Calculated properties

We ran HSE on Mg6SeS5 in C2/m, No. 12 and found that its net magnetic moment is 0.00 μB/atom.

When La4Ti3O12 in R-3 is calculated with Boltzmann equation in r2SCAN, the share of the lattice thermal conductivity that is tunnelling between modes at 300 K by the Boltzmann equation in r2SCAN is 23.44 %, the ratio of the best direction's lattice thermal conductivity to the worst's at 300 K by the Boltzmann equation in r2SCAN is 1.09, the lattice thermal conductivity in its worst direction at 300 K by the Boltzmann equation in r2SCAN is 2.65 W/(m K), the mean width of the phonons, as a share of their frequency, in r2SCAN at 300 K is 3.3 % and the mean lattice thermal conductivity at 300 K by the Boltzmann equation in r2SCAN is 2.80 W/(m K).

When niobium arsenide in I4_1md, No. 109 is calculated with r²SCAN, the formation energy is -0.79 eV/atom.

We ran r²SCAN on LaNiCuSn2 in P4/nmm and found that its net magnetic moment is 0.00 μB/atom.

We ran r²SCAN on ThCr2Si2-type SrCo2Si2 and found that its formation energy is -0.46 eV/atom.

We ran HSE on CaCdZn2Se4 in I-4 and found that its calculated least direct gap is 2.40 eV.

We ran r2SCAN+rVV10 on Hf3Ir in I-42m, No. 121 and found that its volume is 19.9 Å³/atom.

We ran HSE on CdSb2 in P-3m1, No. 164 and found that its calculated band gap is 0.00 eV.

We ran Boltzmann transport at a constant relaxation time (r2SCAN's bands fitted to HSE06's, with spin-orbit coupling) on PbSnTe2 in R-3m, No. 166 (temperature: 600, bands: hse06, doping: 19) and found that its Seebeck coefficient with 10¹⁹ holes per cm³ at 600 K from the bands alone is 221 μV/K, its conductivity mass with 10¹⁹ holes per cm³ at 600 K is 0.09 mₑ, its complexity factor with 10¹⁹ holes per cm³ at 600 K is 8.5, its peak power factor with holes at 600 K for 10 fs is 113.8 μW/(cm K²), its peak power factor with holes at 600 K for 10 fs along the best axis is 117.6 μW/(cm K²) and its ratio of the best axis's peak power factor with holes at 600 K to the worst axis's at that doping is 1.1.

We ran MPB, on r2SCAN with the gap of HSE06 on CuCd2InS4 in Cm, No. 8 and found that its least pitch of two waveguides at 1310 nm is 1304 nm.

We ran HSE on MgSb2Se4 in R-3m, No. 166 and found that its calculated band gap is 0.76 eV.

When CuGa2AsSe2 in I-4m2, No. 119 is calculated with r²SCAN, the bulk modulus is 70 GPa.

When InSbS3 in Pnma, No. 62 is calculated with full matrix elements in PBEsol, on HSE06's bands, the hole mobility from full matrix elements is 15 cm²/(V s).

When InSiTe3 in P-31m, No. 162 is calculated with HSE06+D3, the formation energy is -0.28 eV/atom.

We ran r2SCAN+rVV10 on AgSn2Se3 in C2/m, No. 12 and found that its formation energy is -0.37 eV/atom.

We ran r²SCAN on Mn4FeGa in Amm2, No. 38 and found that its bulk modulus is 93 GPa.